Simulation summary

* a-InGaZnO (In:Ga:Zn = 1:4:1), Zn atom (bonded to 4 O; 3.28 Å from the defect) at interstitial H (charge -1; as H on metal; nearest metals In at 1.8 Å, Ga at 2.2 Å, Ga at 2.5 Å, Ga at 2.7 Å and In at 2.8 Å): r2SCAN (remark: such values missed their lab check; a learned potential made the glass; usually not the lowest form at this charge; includes a lasting rearrangement of the glass) ⁶⁷Zn quadrupolar coupling constant C_Q -18.2 MHz, quadrupolar asymmetry 0.39